| crystal | case | functional | remark | reactive chemisorption energy, gas-phase reference (negative = exothermic) [eV] |
|---|---|---|---|---|
| Cl₂ adsorbate on the unpassivated Ta-terminated θ-TaN(0001) surface | coverage 1.12 per nm², reacted: split into 2 × Cl (on Ta), 1 Cl-Cl bond opened | RPBE | the same calculation in r2SCAN+rVV10 missed its lab check; the surface is metastable, as it has a lower form | -6.21 |
| HF adsorbed on bare TiN(100) | coverage 0.86 per nm², reacted: split into F (on Ti) and H (on Ti), 1 F-H bond opened | r2SCAN+rVV10 | this method missed its lab check | -1.73 |
| SiHCl₃ adsorbate on the clean (111) surface of rhodium | coverage 1.01 per nm², reacted: split into SiCl2 (on Rh), H (on Rh) and Cl (on Rh), 1 Si-H and 1 Si-Cl bonds opened | rev-vdW-DF2 | the same calculation in r2SCAN+rVV10 missed its lab check; other products may be lower | -3.07 |
| MoCl₅ adsorbate on a dried a-SiO₂ slab with strained, exposed Si and 1.4 free OH groups/nm² | coverage 0.69 per nm², reacted: split into MoCl4 (on O) and Cl (on Si), 1 Mo-Cl bond opened | HSE06-D3//r2SCAN+rVV10 | the same calculation in r2SCAN+rVV10 missed its lab check; one small patch, and a learned potential made the glass; the surface is metastable, as it has a lower form; other products may be lower | -3.45 |